First-principles data

rhombohedral Rb₂Sn(IO₃)₆ [R3̄], temperature: 300 K / r2SCAN meta-GGA / single-grain lattice thermal conductivity κ_l (a axis, 100 nm grain): 1.1 W/mK / b-axis κ_ph within one 100 nm crystallite: 1.1 W/mK / single-grain lattice thermal conductivity κ_l (c axis, 100 nm grain): 1.1 W/mK